First-principles data

[r²SCAN+rVV10] Y3Bi2Se (yttrium bismuth selenide) (Immm): Y 4d projected DOS at the Fermi level (states/eV per Y atom) = 0.53, Bi 6s projected DOS at the Fermi level (states/eV per Bi atom) = 0.004, Bi 6p projected DOS at the Fermi level (states/eV per Bi atom) = 0.099, Se 4p projected DOS at the Fermi level (states/eV per Se atom) = 0.045
[r²SCAN+rVV10] KAcSnS4 (P21/m): density of states effective mass for electrons = 0.93 m₀, conduction-band effective DOS at 300 K = 2.2e+19 per cm³, energy distance from the lowest conduction band to the next = 0.11 eV, effective mass of a hole (m*h) = 0.73 m₀, m*_DOS,h = 1.8 m₀, effective density of states in the valence band at 300 K = 6.1e+19 per cm³
[r²SCAN+U] Ho2Cu(SO4)2(TeO3)2 (P-1): highest spin magnetic moment μ_spin in any atom-centred sphere with 4f moments left out = 0.72 Bohr magnetons
[r2SCAN] Ti6PdGaN2 (titanium palladium gallium nitride) (Fm-3m): dip position in the reflection spectrum = 420 nm, reflectance at the local minimum of the reflection spectrum = 37 %
[r²SCAN+rVV10] Rb2YPuSe4 (rubidium yttrium plutonium selenide) (P2/m): mh* along b = 0.31 m₀, effective mass of holes at 7° to the a-axis = 1.2 m₀, mh at 7° to the (001) plane normal = 6.2 m₀
[r2SCAN] K2PbNpO6 (potassium lead neptunium oxide) (Fm-3m): density of states effective mass for electrons = 4.5 m₀, conduction-band effective DOS at 300 K = 2.4e+20 per cm³, energy separation to the next conduction band of the same spin = 0.13 eV, m*_DOS,h = 38 m₀, effective density of states in the valence band at 300 K = 6e+21 per cm³, VB1–VB2 splitting in the spin channel of the VBM = 0.36 eV
[r2SCAN] Al1 C2 S1 V4 (P-6m2): ρλ along the worst axis = 41.8 ×10⁻¹⁶ Ω m²
[r²SCAN+rVV10] Cs2KMg2I7 (cesium potassium magnesium iodide) (I4/mmm): cesium 5p occupation number per atom = 6.0, cesium 5p band centre (filled states only, valence band top at zero) = -7.55 eV, potassium 3p occupation number per atom = 6.0, potassium 3p band centre (filled states only, valence band top at zero) = -13.32 eV, iodine 5p occupation number per atom = 5.7, iodine 5p band centre (filled states only, valence band top at zero) = -1.42 eV